First-principles data

crystal, system, theory, remark, ¹⁷O C_Q [MHz], EFG asymmetry parameter η
a-InGaZnO₄ at a low density of 4.75 g/cm³, "O atom (bonded to 1 In and 2 Ga; 3.68 Å from the defect) at interstitial H (charge +1; as a hydroxyl; nearest metals Zn at 2.4 Å, Ga at 2.5 Å, Zn at 2.7 Å, Zn at 3.3 Å and Zn at 3.3 Å)", DFT-r2SCAN, such values missed their lab check; a learned potential made the glass; includes a lasting rearrangement of the glass, 6.14, 0.34